DFT results

orthorhombic GaInAg2Sr (010) (Imm2), 6.7 Å thick film by PBEsol -> E_surf 0.87 J/m2
KCrO2 (P63/mmc), (11-20) surface, 7.6 Å film by LDA (remark: not the ground state; doubtful: the gap is so narrow that the bands may be crossed or inverted) -> calculated band gap 0.14 eV
rhombohedral AlGa6P6As (R3m) by r2SCAN -> calculated maximum gap around the Fermi energy 1.572 eV, calculated energy gap between occupied and unoccupied states 1.572 eV
CsRbTlSb (Imm2), (010) surface, 9.3 Å film by HSEsol -> calculated band gap 0.26 eV